Calculated properties

| crystal | system | functional | remark | result |
|---|---|---|---|---|
| thermal ALD Ru on Ru(0001), pulse sequence [RuCl₂(CO)₃]2 → CH₃CH(CH₃)OH | doses: 10 Pa for 2 s then 100 Pa for 10 s, with 5 s purges | a mean-field microkinetic model on rev-vdW-DF2 (worse than guessing on published processes) | this model missed its lab check; the model has no sink for the precursor's carbon, so any that stays limits growth; no growth of Ru; that may be false, as this functional puts deposition too far uphill | net areal density of Ru atoms added per cycle at 100 °C 0.00 atoms/nm²; net areal density of Ru atoms added per cycle at 200 °C 0.00 atoms/nm² |
| thermal ALD of RuSi on Ru/Si-terminated CsCl-type RuSi(110) from Ru(dmbd)(CO)3, then SiH2I2 | doses: 10 Pa for 2 s then 100 Pa for 10 s, with 5 s purges, dmbd: 2,3-dimethylbutadiene | a mean-field microkinetic model on r²SCAN+rVV10//rev-vdW-DF2 (worse than guessing on published processes) | this model missed its lab check; growth from the precursor alone may be false; the model has no sink for the precursor's carbon, so any that stays limits growth; some by-products' volatility is assumed; self-limited growth, off the film's composition, with solid C favoured | net areal density of Ru atoms added per cycle at 400 °C 1.2 atoms/nm²; net areal density of Si atoms added per cycle at 400 °C 1.8 atoms/nm² |